Computed values

Task: estimate the HSE result for K2PdBr3F in Amm2.
Answer: computed minimum vertical gap between the valence and conduction bands 2.40 eV